Q: What does HSE give for orthorhombic CsOH [Cmc21]?
A: The volume is 19 Å³/atom.

Q: What does RPBE give for goslarite (ZnSO4·7H2O)?
A: The volume is 10 Å³/atom.